Task: estimate the MACE-MPA-0+D3(BJ) (machine-learned potential) result for HfSiO4 [#216].
Answer: formation energy -3.15 eV atom⁻¹
In experiments on HfSiO4 (hafnon (zircon structure), I41/amd), the formation enthalpy is -2050.6 kJ/mol (298 K, drop solution calorimetry).

Q: What does DFT-LDA give for GaInAsSb [#156]?
A: The lattice parameter a is 4.253 angstrom and the c is 7.087 angstrom.

Task: estimate the PET-MAD-S 1.6 (machine-learned potential) result for PtSn4 [Ccce].
Answer: formation energy -0.22 eV atom⁻¹

Q: What does DFT (PBE) give for the (010) surface of HfZrO4 [Pmmn] (7.2 Å film)?
A: The electron affinity (EA) is 2.34 eV.